Calculated properties

rev-vdW-DF2 predicts that the reaction Al(CH<sub>3</sub>)<sub>2</sub>* + RhCl(CO)<sub>2</sub>* → Al(CH<sub>3</sub>)<sub>2</sub>Cl* + Rh(CO)<sub>2</sub>* on the Al/Rh-terminated RhAl(110) surface has a Rh-Cl bond length in the transition state (breaking bond) of 2.76 Å, an Al–Cl distance in the transition state, forming bond of 3.70 Å, an imaginary frequency of the transition state (magnitude, rigid slab) of 90 cm-1, a net adsorbate charge at the transition state from Bader analysis of -0.63 e and a zero-point energy contribution to the forward activation barrier of -0.05 eV.
rev-vdW-DF2 predicts that RhCl(PF₃)₂(ads) → Rh(PF₃)₂(ads) + Cl(ads) on Si-terminated RhSi(011) (MnP type, axes b < a < c) (remark: the barrier may be too low, as DFT didn't follow the whole path; it probably has a faster way to split) has a Rh-Cl bond length in the transition state (breaking bond) of 3.89 Å, an imaginary frequency of the transition state (magnitude, rigid slab) of 26 cm-1, a net adsorbate charge at the transition state from Bader analysis of -0.96 e and a zero-point energy contribution to the forward activation barrier of -0.01 eV.
rev-vdW-DF2 gives the reaction RhCl(CO)2* + Si* → Rh(CO)2* + SiCl* on Rh(111) a Rh-Cl bond length in the transition state (breaking bond) of 2.34 Å, a Cl–Si distance in the transition state, forming bond of 2.83 Å, an imaginary frequency of the transition state (magnitude, rigid slab) of 32 cm-1, a net adsorbate charge at the transition state from Bader analysis of 0.36 e and a zero-point energy contribution to the forward activation barrier of -0.01 eV.